First-principles data

* AlS, Cd_Al center in a sheet, on 1 of 18 sublattice sites: DFT (PBEsol) largest spin moment on one atom 0.090 μB
* NiGa2S4 in P-3m1, no. 164: LDA (VWN)+U (remark: not the ground state) largest spin moment on one atom 1.480 μB
* PbVO3 in P4mm, neutral O vacancy (1-fold site), 30-atom cell: DFT (PBEsol) (remark: doubtful) largest spin moment on one atom 1.648 μB
* 2H-WSe2, Sb_W center, on 1 of 8 sublattice sites: PBE+D3(BJ) largest spin moment on one atom 0.181 μB
* CrPt3Se8 in P2/m, sheet, 1 layer: hybrid DFT (HSE06) largest spin moment on one atom 3.120 μB
* Sr2MgReO6 in Fm-3m, no. 225: hybrid DFT (HSE06) largest spin moment on one atom 0.494 μB
* Ag3Cr3Se2STe3 in Cm, no. 8: DFT (LDA) largest spin moment on one atom 2.625 μB, energy of mixing from AgCrSeTe and AgCrSTe in the R3m structure -10.50 meV/atom
* H2FeSO5 in C2/c, no. 15: LAK largest spin moment on one atom 3.675 μB
* ZnSnO3 in R32, no. 155, Bi_Sn center, on 1 of 8 sublattice sites: DFT (PBEsol) largest spin moment on one atom 0.141 μB
* M-YTaO4 in C2/c, neutral Ta vacancy, 24-atom cell: DFT (PBE) (remark: doubtful) largest spin moment on one atom 0.956 μB
* BaSrZrRuO6 in Cm, no. 8: DFT (r2SCAN) largest spin moment on one atom 1.504 μB
* TaTiO4 in Cmmm, no. 65, (010) face, t_film = 6.8 Å: DFT (PBE) largest spin moment on one atom 0.554 μB
* Na3SbSeS3 in R3m, no. 160, Mo_Sb center, on 1 of 4 sublattice sites: DFT (r2SCAN) (remark: doubtful) largest spin moment on one atom 0.588 μB
* wolframite-type MnMoO4, (001) face, t_film = 7.5 Å: LDA+U (remark: not the ground state) largest spin moment on one atom 4.562 μB
* In3AlP3As in R3m, neutral P vacancy, 32-atom cell: r²SCAN+D3(BJ) largest spin moment on one atom 0.155 μB
* CdAlInTe4 in I-4, no. 82, V_Cd^{0} center, supercell of 35 atoms: DFT (PBEsol) largest spin moment on one atom 0.000 μB